Computed values

NiMgO₃ (R3̄)
functional: DFT-r2SCAN
remark: doubtful
electron effective mass: 4.27 mₑ